DFT results

[hybrid DFT (HSE06)] Pb4Sn2S3Te3 [P3m1], neutral missing Sn atom (next to 6 Te), 48-site supercell: calculated largest gap near EF = 0.701 eV, calculated occupied-unoccupied gap = 0.000 eV
[DFT (PBEsol)] Ba4Zn2In(10-11) surface [R-3m], 4.9 Å thick film: work function Φ = 2.14 eV
[HISS] V5Au(100) surface [Cmmm], 6.5 Å thick film (remark: doubtful: it includes the strain energy of another functional's geometry): surface formation energy = 2.75 J/m²
[GAM] YScAs(101) surface [P4/nmm], 14.4 Å thick film: calculated energy band gap = 0.00 eV
[Stillinger-Weber (force field)] Zn5SeTe4 [I-4m2]: GH = 23.70 GPa, VRH Young's modulus = 62.75 GPa, elastic constant C11 = 92.90 GPa, elastic constant C12 = 39.12 GPa, elastic constant C13 = 46.70 GPa, elastic constant C33 = 83.15 GPa
[DFT (r2SCAN)] KRuPb2O6(010) surface [P21/c], 12.5 Å thick film (remark: doubtful): surface formation energy = 0.27 J/m²
[r2SCAN+D4] CsCOF3 [P21/c], Al substituting for C, 12.5% Al: M_tot per cell = 1 μ_B, largest local magnetic moment (spin contribution) = 0.781 μ_B
[DFT (PBEsol)] Hf2Zr2C3O [R-3m], neutral missing Hf atom, 32-atom simulation cell, with respect to the elemental phases: formation energy = 7.67 eV
[MVS] PrCo2Si2 [I4/mmm], neutral missing Co atom, 25-site supercell: M_tot per cell = 11.28 μ_B, largest local magnetic moment (spin contribution) = 1.924 μ_B
[DFT (r2SCAN)] NiAl3 (nickel trialuminide) [Pmmm], neutral missing Al atom (next to 10 Al and 2 Ni), supercell size: 32 atoms, chemical potential limit: Ni-rich (remark: doubtful): formation energy = -0.03 eV
[DFT (PBEsol)] RuRh2Pt [I-4m2], (100) surface, 3.8 Å film: calculated energy band gap = 0.00 eV
[rVV10] ZrS2Br2 [P-1]: ΔEf = -1.42 eV per atom
[hybrid DFT (HSE06)] Mg2GaBiO6 [R3], neutral missing Bi atom, 40-atom simulation cell, with respect to the elemental phases (remark: doubtful: it includes the strain energy of another functional's geometry): formation energy = 9.55 eV
[BEEF-vdW] Sr4Zn3Ga [Pmm2], neutral missing Zn atom (site 3 of 3), 32-atom simulation cell, with respect to the elemental phases (remark: doubtful: it includes the strain energy of another functional's geometry): formation energy = 0.71 eV
[r2SCAN+D3(BJ)-ATM] Sr2PdO4 [Pbam]: harmonic average of the effective mass of holes over crystal directions = 1.656 mₑ
[DFT (r2SCAN)] La2PtCu3Al4 [C222]: electronic density of states near the Fermi level (within about 0.4 eV) = 0.601 states/eV per atom
[DFT (r2SCAN)] LaCr2P2 [I4/mmm] (remark: doubtful): elastic constant C44 = 57.44 GPa, Poisson's ratio (Hill) = 0.249, polycrystalline P-wave velocity = 5.361 km s⁻¹, speed of sound (shear waves, polycrystal) = 3.098 km s⁻¹, Debye temperature derived from elastic moduli = 392.4 K
[DFT (r2SCAN)] Pt3In7 [Im-3m], Ti substitutional on In (4-fold site), site fraction 1/28: unit-cell edge length a = 9.485 Å, mean dopant–neighbour distance over the 4 closest atoms = 2.694 Å, volumetric strain based on volume per atom = -0.597 %
[optPBE-vdW] Y2Ni2O7 [Fd-3m], neutral O interstitial, 44-atom simulation cell, with respect to the elemental phases (remark: doubtful: it includes the strain energy of another functional's geometry): formation energy = 2.22 eV
[PET-MAD-S 1.6+D3(BJ) (machine-learned potential)] ZrSnSe4 [Cmc21], sheet, 3 layers: cleaving energy = 0.32 J/m²
[HISS] Hf2FeIn(110) surface [P4/mmm], 10.7 Å thick film (remark: doubtful: it includes the strain energy of another functional's geometry): surface formation energy = 1.82 J/m²
[PET-MAD-S 1.6 (machine-learned potential)] Sn2Ge3Te5(010) surface [Cm], 6.4 Å thick film: surface formation energy = 0.41 J/m²
[DFT (r2SCAN)] Ruddlesden–Popper Sr3Ti2O7, Au substitutional on Ti, site fraction 1/8 (remark: doubtful): substitution energy E_sub = 11.43 eV
[DFT (LDA)] TaNi3 [Pm-3n]: electronic density of states near the Fermi level (within about 0.4 eV) = 0.856 states/eV per atom
[HISS] Al2NP(110) surface [Pmc21], 12.0 Å thick film: IP = 6.02 eV
[hybrid DFT (HSE06)] Rb2NaLaF6(100) surface [I4/m], 6.3 Å thick film: calculated energy band gap = 7.26 eV
[DFT (LDA)] SrTcO3, thin (110)-oriented layer, roughly 10 angstroms thick, using the ordered phase's crystallographic axes, outermost oxygen atoms replaced by sulfur: electron affinity = 4.29 eV
[hybrid DFT (HSE06)] Zr8Sn [I4/mmm]: electronic density of states near the Fermi level (within about 0.2 eV) = 0.814 states/eV per atom
[BEEF-vdW] Ag4Cu, thin (001)-oriented layer, ~11 Å slab cut parallel to {103} of the tetragonal parent structure, with Zn occupying the outermost Ag sites: work function Φ = 4.28 eV
[DFT (r2SCAN)] Mg2La8In(001) surface [C2/m], 7.6 Å thick film: electronic density of states near the Fermi level (within about 0.2 eV) = 1.203 states/eV per atom
[DFT (r2SCAN)] Pd2In3(11-20) surface [P-3m1], 4.5 Å thick film (remark: doubtful): electronic density of states near the Fermi level (within about 0.2 eV) = 0.434 states/eV per atom
[DFT (PBEsol)] InTe [Fm-3m], As substituting for In, 12.5% As: electronic density of states near the Fermi level (within about 0.4 eV) = 0.443 states/eV per atom